Compound & System & Theory & Shortest hydrogen bond (O-H···N, from the surface's H to the acceptor) [Å] & Largest change in Si-N bond length on adsorption [Å] & Largest change in C-N bond length on adsorption [Å] & Largest change in Si-C bond length on adsorption [Å] \\
\hline
SiMe3(NEt2) adsorbed on α-cristobalite SiO2(101) with 4.9 single silanols per nm² & molecularly adsorbed at 0.61 per nm² & r²SCAN+rVV10 & 1.61 & 0.051 & 0.023 & -0.010 \\